r²SCAN+rVV10 predicts that one Cr adatom on unsupported graphene with one missing C atom, under 6% biaxial tension (at its final position after adsorption) has a Bader charge of Cr of 1.26 e, a Hirshfeld magnetic moment of Cr of 2.57 μB, a total magnetisation of 2 μB and a shortest Cr–C distance d_min of 1.89 Å.